{"formula": "MoO2Cl2 adsorbed on Mo(321) precovered with 16.2 B per nm²", "case": "1.11 nm² cell", "xc": "rev-vdW-DF2", "remark": "it may split as it lands; the search may have missed a lower arrangement of the layer", "net Bader charge on the adsorbate [e]": -1.30, "work function change on adsorption [eV]": 0.76, "highest harmonic wavenumber of the adsorbate [cm-1]": 786}
{"formula": "Al(dmap)I adsorbed on Al/Cu-terminated θ-CuAl2(101)", "case": "dmap: 1-dimethylamino-2-propoxide", "xc": "rev-vdW-DF2", "net Bader charge on the adsorbate [e]": 0.23, "work function change on adsorption (one adsorbate per 1.41 nm²) [eV]": -1.20, "highest harmonic wavenumber of the adsorbate [cm-1]": 3049}
{"formula": "adsorbed CH3 on the iridium (211) surface already bearing 1.6 methylcyclopentadienyl groups per square nanometer", "case": "simulation cell of 1.82 nm² in the surface plane", "xc": "rev-vdW-DF2", "net Bader charge on the adsorbate [e]": -0.20, "work function change on adsorption [eV]": -0.11, "highest harmonic wavenumber of the adsorbate [cm-1]": 3005}
{"formula": "CH3CH2CCHCCHCH(ads) on CoSi2(110) with Co/Si termination", "xc": "rev-vdW-DF2", "net Bader charge on the adsorbate [e]": -2.25, "work function change on adsorption (one adsorbate per 1.21 nm²) [eV]": -0.69, "highest harmonic wavenumber of the adsorbate [cm-1]": 3010}
{"formula": "IrF adsorbed on Si-terminated IrSi(011) (axes b < a < c) precovered with 5.1 F per nm²", "case": "1.57 nm² cell", "xc": "rev-vdW-DF2", "remark": "the surface itself rearranges", "net Bader charge on the adsorbate [e]": -0.85, "work function change on adsorption [eV]": 0.12, "highest harmonic wavenumber of the adsorbate [cm-1]": 591}
{"formula": "adsorbed SiH2I2 on Si-terminated NiSi2(111) carrying 7.8 pre-adsorbed Cl per nm²", "case": "simulation cell of 1.15 nm² in the surface plane", "xc": "rev-vdW-DF2", "net Bader charge on the adsorbate [e]": 0.04, "work function change on adsorption [eV]": -0.05, "highest harmonic wavenumber of the adsorbate [cm-1]": 2196}